Computed values

Si₃N₄, N PKA, 182-atom β-Si₃N₄ supercell at 0 K, primary knock-on atom on a threefold axis with 3 Si nearest neighbours, launched roughly 3° off [112̄0], 22° from head-on with one of them, on a line missing the N atom 4.8 Å ahead by 0.2 Å by r²SCAN molecular dynamics (remark: not checked against measurements) => threshold displacement energy for any permanent damage 31.1 eV, threshold displacement energy for Frenkel pair formation (not necessarily involving the struck atom) 31.1 eV
diamond cubic Si (Fd3̄m, cubic), C–F defect pair (Cᵢ–Fᵢ), charge 0, spin 1/2, about Cs symmetry, nucleus: Si with 4 Si at 2.32 to 2.36 Å, 3.29 Å from the atom with the most spin, mean of 2 alike by hybrid DFT (HSE06) (remark: sensitive to the k-mesh; the isotropic part lacks core polarization) => ²⁹Si isotropic hyperfine coupling constant -30.1 MHz, anisotropic part b of the silicon-29 hyperfine interaction (where A∥ = a + 2b) -4.45 MHz
neutral Cl loss channel in DEA to gaseous SnCl₂(OH₂) leaving SnCl(OH₂)⁻ as a loosely bound complex by r²SCAN-D4//ωB97X-D3(BJ) (remark: not checked against measurements) => 0 K thermochemical limit for the reaction 2.79 eV
the reaction RuO* → Ru* + O* on Ru(10-11) by rev-vdW-DF2 (remark: this method puts whole depositions too far uphill) => ΔE of reaction with adsorbates at infinite separation -0.28 eV
B1-TaN(111)/fcc-Cu(111) interface with N-terminated TaN, bottom-up sequence, lattice matching 9:13 (surface cells), largest strain 1.2%, in-plane rotation of close-packed rows 14° per successive crystal by DFT (r2SCAN) (remark: an idealized interface) => sum of net atomic Bader charges in the bottom TaN per unit area -3.6 e/nm², Q_Bader/A of the upper Cu 3.6 e/nm²
wurtzite AlN (P6₃mc, hexagonal), Be–vacancy defect pair (Be_Al–V_Al), total spin moment of 1 μB in the -1 charge state and 0 μB in the -2 charge state by DD-r²SCAN (remark: the spin is unsure; may be a broken-symmetry spin state; the pair isn't bound at some charges; such values missed their lab check) => Franck–Condon shift dFC in charge state -1, from the geometry of charge state -2 0.74 eV, Huang–Rhys factor in charge state -1, starting from the geometry of charge state -2 10, effective mode energy in charge state -1, one-dimensional -1/-2 configuration coordinate 65 meV, Franck–Condon shift dFC in charge state -2, from the geometry of charge state -1 0.79 eV, Huang–Rhys factor in charge state -2, starting from the geometry of charge state -1 10, effective mode energy in charge state -2, one-dimensional -1/-2 configuration coordinate 69 meV
ordered Hf₀.₅Zr₀.₅O₂ (P1̄, triclinic), N interstitial defect (Nᵢ), ordered structure, atoms exchanged with the bulk elements by hybrid DFT (HSE06) (remark: a lower state may be missing; the guest may have taken a host atom's site; not checked against measurements) => ΔEf(q = -3) with the Fermi energy at the VBM 14.57 eV
product complex for the gas-phase abstraction reaction NbI₅ + CH₃ → NbI₄ + CH₃I, doublet state by r²SCAN-D4//ωB97X-D3(BJ) (remark: not checked against measurements) => enthalpy relative to the separated reactants at 298 K -98.2 kJ mol⁻¹
the product complex of the gas-phase ligand exchange ZrF4 + AlI3 → ZrF3I + AlFI2, singlet by PBE0-D3(BJ)//ωB97X-D3(BJ) (remark: not checked against measurements) => enthalpy relative to the separated reactants at 298 K -123.5 kJ mol⁻¹
previously bare (111) facet of bixbyite-phase In₂O₃ on which O atoms at an areal density of 10.1 nm⁻² have each been replaced with 2 F, reaction O(surface) + F2(g) → 2 F(surface) + 1/2 O2(g), 1.78 nm² supercell by RPBE//r²SCAN+rVV10 (remark: not checked against measurements; a rebuilt layer, which a real surface needn't reach) => average ΔE of reaction over the coverage range from zero to the present coverage -3.87 eV
HfN (Fm3̄m, cubic), vacancy-assisted Li migration, substitutional on the Hf site, paired with V_Hf by DFT (r2SCAN) (remark: not checked against measurements) => solute–vacancy binding enthalpy at 0 K (positive when the pair is bound) -0.04 eV
single-silanol-terminated (101) surface of α-cristobalite SiO₂ with a hydroxyl density of 4.9 nm⁻², etch step (*O)Si(CH3)3 + HCl(g) → *OH + SiCl(CH3)3(g) (HCl breaking the last Si-O back bond), cell area 1.63 nm² by HSE06-D3(BJ)//r²SCAN+rVV10 (remark: r2SCAN+rVV10 missed its lab check on barriers) => energy barrier from the adsorbed reactants to the transition state 1.18 eV, E(TS) − E(separated reactants) 0.92 eV, reverse barrier from the adsorbed products 1.19 eV, effective barrier (largest energy rise from an earlier to a later state along the pathway, including desorption) 1.18 eV
Ga dangling bond (backed by three N) with added H near the interface of SiO2 on the polar faces of GaN, in the GaN, 0.7 Å away from interface 1 with SiO₂, gallium face (0001) by hybrid DFT (HSE06) (remark: one site in one model; a metastable level; a lower structure may be missing; the passivant doesn't stay bonded at the defect; the defect moves or rebonds away from this site; its depth differs with its charge; this method missed its lab check) => ε(+2/+1) − E_VBM, GaN 2.45 eV
AlMe3 adsorbed on Pt(111), with a quarter layer of O in fcc hollows (2×2), adsorbed as the whole molecule, 0.94 per square nanometre by r²SCAN+rVV10 (remark: at best metastable, as a reacted form is lower in r2SCAN+rVV10) => deformation energy of the surface 0.01 eV, adsorbate distortion energy 0.13 eV, adsorbate-surface interaction energy relative to the deformed fragments -1.10 eV, adsorption energy contribution from nonlocal vdW correlation -0.56 eV
gaseous CrCl3, name: chromium trichloride by B2GP-PLYP-D3(BJ)//ωB97X-D3(BJ) (remark: not checked against measurements) => vertical ionization energy 10.98 eV, electron affinity (vertical) 3.02 eV, EA (adiabatic) 3.74 eV, vertical electron detachment energy of the anion 4.34 eV
amorphous HfO2 with 6.7 OH per nm², reaction [C4H10O3P]H* + Hf(OtBu)4 → [C4H10O3P]Hf(OtBu)3* + tBuOH (Hf(OtBu)4 = tetrakis(tert-butoxo)hafnium) at a full inhibitor layer of butylphosphonic acid (bound by BuPO3H2 + OH* → PC4H10O3* + H2O; 3.3 per nm²), 1.19 nm² cell by r²SCAN+rVV10 (remark: not checked against measurements; crowded by its periodic images; one patch of a glass that a learned potential made) => Ea from the adsorbed state 1.27 eV